Computed values

diamond (C), substitutional N adjacent to substitutional N (N_C–N_C), charge +1, spin 1/2, about D3d symmetry, nucleus: C with 4 C at 1.53 to 1.54 Å, 3.74 Å from the atom with the most spin, mean of 6 alike
functional: r²SCAN on HSE06 geometries
net spin on the atom (in its Voronoi cell): 0.005 electrons